[DFT (LDA)] YGa4AlAs6 in P3m1, no. 156: volume = 23.7 Å³/atom
[DFT (PBEsol)] CaCuO2 in P4/mmm, +2% biaxial strain in the (100) plane: calculated band gap = 0.00 eV [measured: unstrained CaCuO2 (P4/mmm): band gap = 1.5 eV]
[PET-OMat-S (machine-learned potential)] TaWCo4 in Cmmm, no. 65: formation energy = 0.00 eV/atom
[r2SCAN0] BeMgSn2As4 in I-42m, no. 121: calculated smallest direct gap = 1.759 eV
[DD-r2SCANH] CaTlSbBr2Cl4 in C2, no. 5: calculated smallest direct gap = 4.939 eV
[DFT (PBEsol)] indium arsenate in Cmcm, no. 63: transverse speed of sound in a polycrystal = 2.739 km/s, elastic Debye temperature = 384.3 K
[DFT (r2SCAN)] HfWSe4 in C2/m, no. 12: density of states within about 0.2 eV of the Fermi level = 0.524 states/eV per atom
[GW (G0W0 from r2SCAN)] platinum(II) sulfide in P42/mmc, no. 131, +2% [100] uniaxial strain: calculated band gap = 1.29 eV [measured: PtS (tetragonal, B17, P42/mmc): band gap = 0.64 eV (polycrystal, thermal gap, p-type)]